## Zr3Mn8Ga [P3m1], neutral Zr vacancy (next to 12 Mn and 4 Zr), 36-atom cell, from the pure elements
r2SCAN results
remark: doubtful: it includes the strain energy of another functional's geometry
formation energy E_f: 1.40 eV

## Ga2Al2BAs5(11-20) slab [R3m], 3.9 Å thick
HSE06 results
calculated band gap Eg: 2.27 eV